DFT results

r2SCAN+D3(BJ) predicts that SnBr2I2 (space group C2/c) (at 3 GPa) has a lowest optical phonon at the zone centre (negative if imaginary) of 29.43 cm⁻¹.
HISS+SOC predicts that Na2LiInI4 (space group I4/mmm) has a lowest optical phonon at the zone centre (negative if imaginary) of -111.0 cm⁻¹.
HSE06 predicts that Zr2VMo2 (space group R-3m) (on the lattice of Ti2VMo2) has a lowest optical phonon at the zone centre (negative if imaginary) of 177.1 cm⁻¹.
PET-MAD-S 1.6 (machine-learned potential) gives ordered ScZn$_{0.75}$Mg$_{0.25}$ (space group #166) a lowest optical phonon at the zone centre (negative if imaginary) of 87.42 cm⁻¹.
r2SCAN+D3(BJ) gives GaCl$_2$I (space group #12) (pressure: 3 GPa) a lowest optical phonon at the zone centre (negative if imaginary) of 30.30 cm⁻¹.
r2SCAN+D3(BJ) gives Cd$_2$ZrO$_4$ (space group #74) a lowest optical phonon at the zone centre (negative if imaginary) of 47.45 cm⁻¹, a mean electronic relative permittivity of 4.363 and a long-wavelength refractive index (mean over directions) of 2.089.
HSE06+D3(BJ) gives trifluorophosphine (space group #40) (pressure: 0.5 GPa) a lowest optical phonon at the zone centre (negative if imaginary) of 40.39 cm⁻¹.
r²SCAN predicts that Y2ZnPd3 (space group R-3m) has a lowest optical phonon at the zone centre (negative if imaginary) of 62.00 cm⁻¹.
r²SCAN predicts that Rb$_3$YBr$_6$ (space group #148) (in the unit cell of Rb$_3$ScBr$_6$) has a lowest optical phonon at the zone centre (negative if imaginary) of 31.04 cm⁻¹, a mean electronic relative permittivity of 2.683, a long-wavelength refractive index (mean over directions) of 1.638 and a birefringence (extraordinary less ordinary index) of 0.006.
SevenNet-l3i5 (machine-learned potential) predicts that Ta$_7$W (space group #65) has a lowest optical phonon at the zone centre (negative if imaginary) of 75.51 cm⁻¹.
PBEsol predicts that V$_2$Ga (space group #139) has a lowest optical phonon at the zone centre (negative if imaginary) of 217.3 cm⁻¹, a resistivity from phonons at 300 K (in the basal plane) of 20.64 μΩ cm, a resistivity from phonons at 300 K (along c) of 101.7 μΩ cm, an electron-phonon coupling constant λ of 0.385 and an electrons' mean free path at 300 K of 3.743 nm.
AM05 predicts that cesium hydrogen sulfide (space group #11) has a lowest optical phonon at the zone centre (negative if imaginary) of 24.53 cm⁻¹.